First-principles data

monoclinic Ca$_2$InBi$_6$ [No. 12]
functional: r²SCAN+rVV10
absorption of a small sphere in water (400 to 700 nm): 14 μm²/μm³
absorption of a small sphere in water (700 to 1350 nm): 3.8 μm²/μm³

Hf4MoS [C2/m]
functional: r²SCAN
absorption of a small sphere in water (400 to 700 nm): 12 μm²/μm³
absorption of a small sphere in water (700 to 1350 nm): 4.2 μm²/μm³

tetragonal PrAlGe [No. 109]
functional: r²SCAN
absorption of a small sphere in water (400 to 700 nm): 15 μm²/μm³
absorption of a small sphere in water (700 to 1350 nm): 5.0 μm²/μm³

monoclinic Sr$_3$Zn$_2$Ga$_2$ [No. 12]
functional: r²SCAN
absorption of a small sphere in water (400 to 700 nm): 29 μm²/μm³
absorption of a small sphere in water (700 to 1350 nm): 7.4 μm²/μm³

tetragonal Sr$_2$CuTe$_2$F$_2$ [No. 115]
functional: r²SCAN
absorption of a small sphere in water (400 to 700 nm): 2.4 μm²/μm³
absorption of a small sphere in water (700 to 1350 nm): 21 μm²/μm³

orthorhombic La$_2$IrGe$_3$ [No. 25]
functional: r²SCAN
absorption of a small sphere in water (400 to 700 nm): 15 μm²/μm³
absorption of a small sphere in water (700 to 1350 nm): 4.9 μm²/μm³

rhombohedral Sr$_3$Ni$_3$Ga$_4$ [No. 160]
functional: r²SCAN
absorption of a small sphere in water (400 to 700 nm): 23 μm²/μm³
absorption of a small sphere in water (700 to 1350 nm): 5.4 μm²/μm³

BaAuBi3 [Pmn21]
functional: r²SCAN+rVV10
absorption of a small sphere in water (400 to 700 nm): 16 μm²/μm³
absorption of a small sphere in water (700 to 1350 nm): 5.0 μm²/μm³

orthorhombic MnFeB [No. 63]
functional: r²SCAN
absorption of a small sphere in water (400 to 700 nm): 15 μm²/μm³
absorption of a small sphere in water (700 to 1350 nm): 4.4 μm²/μm³

orthorhombic TiTaNbMo [No. 44]
functional: r²SCAN
absorption of a small sphere in water (400 to 700 nm): 13 μm²/μm³
absorption of a small sphere in water (700 to 1350 nm): 4.0 μm²/μm³

tetragonal CaSc$_4$Ag$_5$ [No. 123]
functional: r²SCAN
absorption of a small sphere in water (400 to 700 nm): 31 μm²/μm³
absorption of a small sphere in water (700 to 1350 nm): 9.1 μm²/μm³

orthorhombic Sc$_2$MgGa$_3$ [No. 69]
functional: r²SCAN
absorption of a small sphere in water (400 to 700 nm): 13 μm²/μm³
absorption of a small sphere in water (700 to 1350 nm): 4.9 μm²/μm³